Zr<sub>3</sub>PbC<sub>2</sub> MAX phase, spin-unpolarized / r2SCAN / modulus of rigidity (G) 96.5 GPa / Young's modulus 237 GPa
MnPd<sub>2</sub>Al<sub>6</sub> [I4/mmm, tetragonal] / r2SCAN / modulus of rigidity (G) 31 GPa / Young's modulus 85 GPa